Computed values

Compound	Space group	Functional	Result
Se₄SrTl₂U	P2/m	r2SCAN+rVV10	largest spin magnetic moment in an atom-centered sphere 2.02 μ_B
Cl₆H₈N₂Pd	P2₁/c	r2SCAN+rVV10 shifted to the HSE06 gap	calculated energy difference ΔE (absorption onset minus band gap) 0.47 eV; lowest photon energy with direct absorption coefficient α_dir ≥ 10 μm⁻¹ 2.94 eV; α_direct at λ = 589 nm 0.00 per μm; ideal solar cell efficiency η (thickness L = 0.5 μm, direct absorption) 9.4 %